Simulation summary

hexagonal gallium(III) nitride, Ge atom occupying a N lattice site (GeN), charge +2, spin 3/2, about C3v symmetry, nucleus: N with 4 Ga at 1.90 to 1.96 Å, 3.32 Å from the atom with the most spin, mean of 3 alike by r2SCAN on HSE06 geometries → ¹⁴N quadrupole coupling constant e²qQ/h 0.45 MHz, net unpaired spin inside the atomic Voronoi polyhedron 0.079 electrons
wurtzite aluminium nitride, O–H complex (O_{N}–Hᵢ), charge +1, spin 1/2, about Cs symmetry, nucleus: N with 4 Al at 1.89 to 1.92 Å and 1 H at 2.14 Å, 2.14 Å from the atom with the most spin by r2SCAN on HSE06 geometries (remark: this charge is never the stable one) → ¹⁴N quadrupole coupling constant e²qQ/h 0.20 MHz, net unpaired spin inside the atomic Voronoi polyhedron 0.052 electrons
c-boron nitride, N vacancy (VN), charge 0, spin 1/2, about D2d symmetry, nucleus: N with 4 B at 1.56 to 1.60 Å, 1.6 Å from the atom with the most spin, mean of 4 alike by r2SCAN on HSE06 geometries → ¹⁴N quadrupole coupling constant e²qQ/h 0.52 MHz, net unpaired spin inside the atomic Voronoi polyhedron -0.002 electrons
β-trisilicon tetranitride, Cr atom occupying a Si lattice site (CrSi), charge -2, spin 2, about Cs symmetry, nucleus: N with 2 Si at 1.64 Å and 1 Cr at 2.00 Å, 2.0 Å from the atom with the most spin, mean of 2 alike by r2SCAN on HSE06 geometries → ¹⁴N quadrupole coupling constant e²qQ/h 1.09 MHz, net unpaired spin inside the atomic Voronoi polyhedron 0.070 electrons
Si2N2O [Cmc21], N on O's site next to interstitial H, charge +1, spin 1/2, about Cs symmetry, nucleus: N with 1 H at 1.03 Å and 2 Si at 1.78 Å, part of the defect and with the most spin by r2SCAN on HSE06 geometries → ¹⁴N quadrupole coupling constant e²qQ/h -1.69 MHz, net unpaired spin inside the atomic Voronoi polyhedron 0.488 electrons
monoclinic HfZrO₄ (hafnium zirconate) [Pc], N–vacancy complex (NO–VO), polar orthorhombic phase, Hf and Zr in alternate (001) planes, charge 0, spin 1/2, on the O site with 1 Hf and 2 Zr at a mean 2.11 Å and the O site with 2 Hf and 2 Zr at a mean 2.19 Å, about C1 symmetry, nucleus: N with 2 Zr at 2.07 to 2.23 Å and 2 Hf at 2.13 to 2.15 Å, part of the defect, 4.47 Å from the atom with the most spin by PBEsol on HSE06 geometries (remark: the sign means little, as η is near 1) → ¹⁴N quadrupole coupling constant e²qQ/h -0.64 MHz